HSE06 predicts that tetragonal Ba5As2OSe (space group P4/mmm, tetragonal) has a calculated band gap of 1.26 eV.